* Mo(110) (clean) vs. a-SiO2 (4.1 OH nm⁻²), initial uptake of bis(2,4-dimethylpentadienyl)ruthenium with no inhibitor, precursor partial pressure 10 Pa: transition-state theory on optB88-vdW//r²SCAN+rVV10 (no better than guessing on published processes) (remark: r2SCAN+rVV10 missed its lab check on sticking probabilities; first steps on ideal surfaces, not a film's selectivity; one patch of a glass that a learned potential made; the slab has a lower form; this approach missed its lab check on selectivity; uptake on Mo(110) may be too high; uptake on SiO2 is rough) log10 of the uptake rate on Mo(110) over that on SiO2 (250 °C) 4.6, log10 of the uptake rate on Mo(110) over that on SiO2 (350 °C) 4.3